{"formula": "Cu2O(100) with 5.6 bridging OH/nm² (model of native copper oxide)", "case": "reaction C6H11* + H2 → C6H12 + H* at a full inhibitor layer of 3-hexyne (bound by hexyne + H* → C6H11*; 2.8 per nm²), 1.43 nm² surface unit cell", "xc": "HSE06-D3(BJ)//r2SCAN+rVV10", "remark": "r2SCAN+rVV10 missed its lab check on layers' densities and losses", "reaction energy including product desorption, relative to the separated reactants [eV]": -0.17}
{"formula": "electron-attachment-induced cleavage of vapor-phase AlH2(SH) into neutral AlH(SH) and the atomic hydrogen anion", "xc": "r2SCAN-D4//ωB97X-D3(BJ)", "remark": "not checked against measurements", "thermodynamic energy threshold E_thr at 0 K [eV]": 2.70}
{"formula": "Si(001)-2×1 surface without adsorbates", "case": "band of the Si-H stretch of SiH bonded to two Cl and Ge (one mode per cell) at the reacting site after the step SiH2Cl2(g) → SiHCl2* + H* (at neighbouring atoms of two dimers in one row (bare Ge and bare Ge)), 2.4 nm² supercell", "xc": "r2SCAN+rVV10", "remark": "not checked against measurements; this method's intensities are noisy on Si and Ge, and weak ones by twofold or more; the product may have lower forms", "absolute IR intensity A per cell (E-field perpendicular to the surface) [km/mol]": 12}
{"formula": "gas-phase reaction SiH3(NEtMe) → SiH2 + HNEtMe", "xc": "transition-state theory on ωB97M(2)//PBE0-D3(BJ)", "remark": "not checked against measurements", "log10 k∞ (s⁻¹) at 200 °C": -17.8, "log10 k∞ (s⁻¹) at 300 °C": -12.4, "log10 k∞ (s⁻¹) at 400 °C": -8.5}
{"formula": "corundum (Al2O3)", "case": "Sb_Al, overall spin moment 1 μB when the defect charge is -3, 0 μB when it is -4, metastable arrangement when it is -4", "xc": "r2SCAN", "remark": "one charge is never the lowest (negative U); an unsure charge correction; one charge would lose its carrier to a band; such values missed their lab check", "PL band width W(0 K) for hole capture by the -4 state [eV]": 0.68}
{"formula": "amorphous-phase InGaZnO4", "case": "O atom (bonded to 1 Ga and 3 Zn; 3.25 Å from the defect) at interstitial H (charge -1; as a hydroxyl; nearest metals Zn at 2.5 Å, Ga at 2.7 Å, Zn at 2.7 Å, In at 2.8 Å and Zn at 2.8 Å)", "xc": "LAK on r2SCAN geometries", "remark": "such values missed their lab check; a learned potential made the glass; metals trap two of the electrons, and in HSE06 such forms are almost never as stable as charge +1; includes a lasting rearrangement of the glass", "C_Q(¹⁷O) [MHz]": 3.28}
{"formula": "TaN", "sg": "P-6m2, hexagonal", "case": "diffusion of interstitial B, at rest B takes a site of N and pushes that atom out, in the slowest direction, along [001]", "xc": "PBEsol + harmonic transition-state theory on rescaled r2SCAN geometries and vibrations", "remark": "not checked against measurements; the path seems to pass a lower site, so the real barrier is higher; most of the impurity would be trapped at vacancies, so a measured diffusivity would be lower; reaching this path from the most stable site may cost more", "log₁₀[D(100 °C)/(m² s⁻¹)]": -48.5, "log₁₀[D(400 °C)/(m² s⁻¹)]": -29.5, "log₁₀[D(800 °C)/(m² s⁻¹)]": -20.7, "diffusion activation energy Q (from the slope of the Arrhenius plot at 400 °C) [eV]": 3.15, "base-10 logarithm of the Arrhenius prefactor for diffusion in m²/s at 400 °C": -5.9}
{"formula": "zinc-blende InP", "sg": "F-43m", "case": "O on P's site, in its lowest form at each charge", "xc": "r2SCAN", "elastic dipole P at charge 0, with P_ij = P δ_ij (positive for expansion of the host) [eV]": -8.1}
{"formula": "bare NiSi(010), in the setting Pnma, whose b is the shortest axis", "case": "Cl atom (bonded to Mo, and to Si of the surface; one of 2 alike) of intact adsorbed MoOCl4, coverage 0.89 per nm²", "xc": "PBEsol ΔSCF on r2SCAN+rVV10 geometries", "remark": "not checked against measurements; the thin slab distorts; the surface is metastable, as it has a lower form; at best metastable, as a reacted form is lower", "Cl 2p3/2 XPS chemical shift referenced to Cl bonded to Mo in the free MoOCl4 molecule after addition of the adsorbate-free surface's work function [eV]": -2.03}
{"formula": "CoF2 + H⁺ dissociation channel of the isolated, rearranged CoHF2⁺ ion", "xc": "ωB97M-V//ωB97X-D3(BJ)", "remark": "not checked against measurements", "dissociation energy D_0 [eV]": 6.71}
{"formula": "SiCl2I(ads) → SiClI(ads) + Cl(ads) on Si-terminated RhSi(011) (MnP type, axes b < a < c)", "xc": "rev-vdW-DF2", "remark": "not checked against measurements", "reaction energy with each species adsorbed separately [eV]": -0.62}
{"formula": "gaseous Co2(CO)8", "xc": "PBE0-D3(BJ)", "dipole moment μ [D]": 0.00, "ε_HOMO [eV]": -7.13, "theoretical E_gap (HOMO-LUMO) [eV]": 4.78, "zero-point vibrational energy (ZPVE) [kJ mol⁻¹]": 181.5, "S° at T = 298 K [J/(mol K)]": 600, "harmonic wavenumber of the strongest infrared band [cm-1]": 2140}